Computed values

At the r²SCAN level, Be$_{22}$Mo (space group Fd$\bar{3}$m, no. 227) shows a Bader volume averaged over Mo sites of 29.3 Å3 and a Bader volume averaged over Be sites of 5.1 Å3. At the r²SCAN level, RhMg$_{7}$ (space group R$\bar{3}$m, no. 166) shows a Bader volume averaged over Mg sites of 13.1 Å3 and a Bader volume averaged over Rh sites of 64.7 Å3.